| Crystal | Space group | System | Functional | Remark | Result |
|---|---|---|---|---|---|
| Sc<sub>2</sub>SbBi | P6<sub>3</sub>/mmc | under 1.5 GPa pressure | GGA-PBEsol | - | density of states within about 0.2 eV of the Fermi energy 0.240 states/eV per atom |
| CsRbGeBr<sub>4</sub> | I4mm | biaxially strained by +1% in the (110) plane | GGA-PBEsol | - | average volume per atom 37.0 Å³ per atom |
| BiAlO<sub>3</sub> | P4mm | under 10 GPa pressure | CAM-B3LYP | - | average volume per atom 10.5 Å³ per atom |
| RbBaHgAs | F-43m | - | r²SCAN | without LO-TO splitting | highest phonon wavenumber at q = 0 (without LO–TO splitting) 103 1/cm |
| ZrWGeSi<sub>3</sub> | P4mm | - | r2SCAN+SOC | - | theoretical E<sub>gap</sub> 0.00 eV |
| Na2CuAsS4 | I-42m | - | r²SCAN | - | lowest Γ-point phonon frequency excluding acoustic modes (imaginary reported as negative) 74.89 1/cm |
| GeSi5 | Cmc21 | - | GGA-PBEsol | - | average volume per atom 22.0 Å³ per atom |
| YZr<sub>2</sub>Al | P4/mmm | - | SevenNet-l3i5 (machine-learned potential) | - | elastic stiffness c44 25.62 GPa; polycrystalline Poisson's ratio ν (Hill average) 0.345; isotropic aggregate V<sub>P</sub> 4.421 km s⁻¹; polycrystalline transverse sound velocity 2.150 km s⁻¹; Debye characteristic temperature from elastic data 252.9 K |
| Sc<sub>2</sub>Ir | I4/mmm | - | AM05 | - | average volume per atom 19.5 Å³ per atom |
| Sc2HfCu | P4/mmm | +1% uniaxial strain along [001] | HSE | - | lowest Γ-point phonon frequency excluding acoustic modes (imaginary reported as negative) 63.03 1/cm |
| Al<sub>3</sub>BP<sub>3</sub>Sb | Pmm2 | - | PET-OMat-S (machine-learned potential) | - | formation energy -0.22 eV atom⁻¹ |
| Nb<sub>2</sub>Pd | I4/mcm | - | MACE-MPA-0 (machine-learned potential) | without LO-TO splitting | highest phonon wavenumber at q = 0 (without LO–TO splitting) 254 1/cm |